| Crystal | Symmetry | Case | Method | Distance between the In-Sb neighbours that the load stretches most (at 12.5% tensile strain) [Å] | Distance between the In-Sb neighbours that the load stretches most (at 15% tensile strain) [Å] | Distance between the In-Sb neighbours that the load stretches most (at 17.5% tensile strain) [Å] | Distance between the In-Sb neighbours that the load stretches most (at 20% tensile strain) [Å] | Distance between the In-Sb neighbours that the load stretches most (at 22.5% tensile strain) [Å] | Distance between the In-Sb neighbours that the load stretches most (at 23.8% tensile strain) [Å] |
|---|---|---|---|---|---|---|---|---|---|
| InSb | F-43m | tensile loading in the [110] direction, uniaxial stress state | DFT (r2SCAN) | 2.962 | 2.990 | 3.019 | 3.047 | 3.066 | 3.075 |